DFT results

Formula	Symmetry	System	Method	Remark	Result
zinc-blende GaAs	F-43m	interstitial O, in its lowest form at each charge	r2SCAN meta-GGA	-	isotropic principal value of the elastic dipole (positive if it expands the crystal) (charge -2, Fermi level at the valence band top) 3.5 eV
fcc rhodium	-	substitutional Sb impurity	RPBE	the same calculation in PBEsol missed its lab check	isotropic principal value of the elastic dipole (positive if it expands the crystal) 8.7 eV